First-principles data

r2SCAN predicts that Nb15Mo (space group Cmmm) has a states at the Fermi level per eV per atom of its element (Nb 4d) of 1.14 and a states at the Fermi level per eV per atom of its element (Mo 4d) of 0.76.
r2SCAN predicts that Zn2Pd4Y3 (space group C2/m) has a states at the Fermi level per eV per atom of its element (Y 4d) of 0.85, a states at the Fermi level per eV per atom of its element (Pd 4d) of 0.14 and a states at the Fermi level per eV per atom of its element (Zn 3d) of 0.008.
r2SCAN gives CoSc6P2 (space group P-62m) a states at the Fermi level per eV per atom of its element (Sc 3d) of 0.61, a states at the Fermi level per eV per atom of its element (Co 3d) of 0.26 and a states at the Fermi level per eV per atom of its element (P 3p) of 0.049.
r2SCAN gives ZnRhNi2Sc4 (space group R-3m) a states at the Fermi level per eV per atom of its element (Sc 3d) of 0.50, a states at the Fermi level per eV per atom of its element (Ni 3d) of 0.53, a states at the Fermi level per eV per atom of its element (Rh 4d) of 0.24 and a states at the Fermi level per eV per atom of its element (Zn 3d) of 0.010.
r2SCAN gives NbPd6Au (space group P4/mmm) a states at the Fermi level per eV per atom of its element (Nb 4d) of 0.54, a states at the Fermi level per eV per atom of its element (Pd 4d) of 0.41 and a states at the Fermi level per eV per atom of its element (Au 5d) of 0.24.
r2SCAN gives Au6YLa5 (space group Immm) a states at the Fermi level per eV per atom of its element (La 5d) of 0.97, a states at the Fermi level per eV per atom of its element (La 4f) of 0.13, a states at the Fermi level per eV per atom of its element (Y 4d) of 0.65 and a states at the Fermi level per eV per atom of its element (Au 5d) of 0.084.
r2SCAN predicts that GaNbAu2 (space group P4/mmm) has a states at the Fermi level per eV per atom of its element (Au 5d) of 0.12, a states at the Fermi level per eV per atom of its element (Nb 4d) of 0.97, a states at the Fermi level per eV per atom of its element (Ga 4s) of 0.14 and a states at the Fermi level per eV per atom of its element (Ga 4p) of 0.30.
r2SCAN predicts that CaFeZnP (space group P4/nmm) has a states at the Fermi level per eV per atom of its element (Ca 3d) of 0.43, a states at the Fermi level per eV per atom of its element (Fe 3d) of 0.82, a states at the Fermi level per eV per atom of its element (Zn 3d) of 0.007 and a states at the Fermi level per eV per atom of its element (P 3p) of 0.15.